DFT results

crystal & symmetry & theory & E$_{f}$ [eV per atom] \\
\hline
TiNb2C2 & R-3m & r2SCAN+D3(BJ)+SOC & -0.83 \\
MgY$_{3}$N & Pm$\bar{3}$m, #221 & r2SCAN & -0.87 \\
Al$_{2}$Ga$_{2}$SiO$_{8}$ & C2/m, #12 & r2SCAN & -2.72 \\
Cd$_{4}$S$_{2}$TeSe & I$\bar{4}$m2, #119 & TM & -0.46 \\
Cu$_{2}$MgSnSSe$_{3}$ & Cm, #8 & PBEsol & -0.52 \\
NbMo$_{2}$Pt & P4$_{2}$/mmc, #131 & PBEsol & -0.22 \\
ScIrGa & P$\bar{6}$m2, #187 & r2SCAN & -0.88 \\
CaLaRuNi & Amm2 & LDA & -0.08 \\